TaAlO₄ (space group I4₁md), Al self-interstitial by r2SCAN with HSE06 band edges (remark: further charges may be stable) → (3+/2+) CTL above the VBM 3.50 eV, (3+/2+) CTL below the CBM 0.78 eV
HfTe₅ (space group Cmcm), Mn at infinite dilution by r2SCAN+rVV10 (remark: it replaces Hf) → solution energy E_sol at solute saturation 1.06 eV, solute misfit volume -7.2 Å³ per solute atom, μ_solute 4.1 μ_B
Cu₂O₃ (space group Fdd2), Ho-for-Cu substitution by r2SCAN with HSE06 band edges (remark: 4f levels left out) → (+/0) CTL above the VBM 0.96 eV, (+/0) CTL below the CBM 0.58 eV
SrB2S4 (space group P21/c), N on S's site, site 4e at 0.47 0.2 0.06, in the growth that favours it most by r2SCAN with HSE06 band edges → formation energy (EF = Eg/2) 1.45 eV
Ba3AlGe2 (space group Pnma) by DFT-r2SCAN → volume per atom 34.7 Å^3/atom
Sn₃NiHf₅ (space group P6₃/mcm), (10-10)-oriented surface, outermost layer Sn, subsurface Hf by DFT-r2SCAN → surface energy σ 1.40 J/m2
Cu₂P₇ (space group C2/m), P-site vacancy, site 8j at 0.02 0.25 0.58, in the growth that favours it most by r2SCAN with HSE06 band edges (remark: further charges may be stable) → formation energy (EF = Eg/2) 1.35 eV
K₄GeSe₄ (space group P-43n), K-site vacancy, site 8e at 0.15 0.15 0.15, in the growth that favours it most by r2SCAN+rVV10 with HSE06 band edges (remark: further charges may be stable) → formation energy (EF = Eg/2) 0.49 eV
V₂O₅ (space group Pnma), Cr-for-vanadium substitution, site 4c at 0.37 0.25 0.02 by r2SCAN+rVV10 with HSE06 band edges (remark: further charges may be stable) → photoluminescence linewidth at 300 K for recombination of a conduction-band electron with the defect in charge state +1 0.58 eV
ZnMg₂S₃ (space group Cc), S-site vacancy, site 4a at 0.38 0.08 0.13 by r2SCAN with HSE06 band edges → number of unpaired electrons in the +2 charge state 0.00, number of unpaired electrons in the 0 charge state 0.00, number of unpaired electrons in the -1 charge state 1, number of unpaired electrons in the -2 charge state 0.00
ScYO₃ (space group Ibca), (011)-oriented surface, outermost layer O, subsurface YO, from the bulk band edges by DFT-r2SCAN → ionization potential 5.50 eV
BeZnS₂ (space group Pna2₁), (110)-oriented surface, outermost layer Zn, subsurface S, from the bulk band edges by DFT-r2SCAN → ionization potential 6.46 eV